First-principles data

Q: What does r2SCAN+U+rVV10 give for CuSeO4·5H2O (P-1)?
A: The electrons per atom (filled shells, O 2p) is 5.0 and the band centre from the valence band top (filled shells, O 2p) is -3.32 eV.

Task: estimate the DFT (r2SCAN) result for Ni3GeP (Cm, #8).
Answer: electrons per atom (filled shells, Ni 3d) 8.9, band centre from the Fermi level (filled shells, Ni 3d) -2.47 eV, electrons per atom (filled shells, Ge 4s) 1.5, band centre from the Fermi level (filled shells, Ge 4s) -9.57 eV, electrons per atom (filled shells, Ge 4p) 3.0 and band centre from the Fermi level (filled shells, Ge 4p) -4.25 eV

Q: What does r2SCAN+rVV10 give for Rb2LiErCl6 (Fm-3m, #225)?
A: The electrons per atom (filled shells, Rb 4p) is 6.0, the band centre from the valence band top (filled shells, Rb 4p) is -8.60 eV, the electrons per atom (filled shells, Er 5d) is 1.8, the electrons per atom (filled shells, Cl 3p) is 5.6 and the band centre from the valence band top (filled shells, Cl 3p) is -1.24 eV.

Q: What does DFT (r2SCAN) give for copper barium tin sulfide (C2, #5)?
A: The electrons per atom (filled shells, Sn 5p) is 2.0, the electrons per atom (filled shells, S 3p) is 4.9 and the band centre from the valence band top (filled shells, S 3p) is -3.30 eV.

Q: What does DFT (r2SCAN) give for ZrPdGa5 (P4/mmm, #123)?
A: The electrons per atom (filled shells, Zr 4d) is 3.3, the band centre from the Fermi level (filled shells, Zr 4d) is -3.00 eV, the electrons per atom (filled shells, Pd 4d) is 9.2, the band centre from the Fermi level (filled shells, Pd 4d) is -4.65 eV, the electrons per atom (filled shells, Ga 4s) is 1.1 and the band centre from the Fermi level (filled shells, Ga 4s) is -7.00 eV.

Q: What does r2SCAN+rVV10 give for Rb3Nd2PmS6 (C2/m, #12)?
A: The electrons per atom (filled shells, Rb 4p) is 6.0, the band centre from the valence band top (filled shells, Rb 4p) is -9.94 eV, the electrons per atom (filled shells, Nd 5d) is 1.8, the electrons per atom (filled shells, Pm 5d) is 1.8, the electrons per atom (filled shells, S 3p) is 4.9 and the band centre from the valence band top (filled shells, S 3p) is -1.22 eV.

Q: What does DFT (r2SCAN) give for MoMn4Ir (F-43m, #216)?
A: The electrons per atom (filled shells, Mo 4d) is 5.4, the band centre from the Fermi level (filled shells, Mo 4d) is -2.71 eV, the electrons per atom (filled shells, Mn 3d) is 5.8, the band centre from the Fermi level (filled shells, Mn 3d) is -2.82 eV, the electrons per atom (filled shells, Ir 5d) is 8.0 and the band centre from the Fermi level (filled shells, Ir 5d) is -3.45 eV.

Q: What does DFT (r2SCAN) give for CrPd4Pt3 (Immm)?
A: The electrons per atom (filled shells, Cr 3d) is 4.8, the band centre from the Fermi level (filled shells, Cr 3d) is -2.12 eV, the electrons per atom (filled shells, Pd 4d) is 9.3, the band centre from the Fermi level (filled shells, Pd 4d) is -2.73 eV, the electrons per atom (filled shells, Pt 5d) is 8.9 and the band centre from the Fermi level (filled shells, Pt 5d) is -3.37 eV.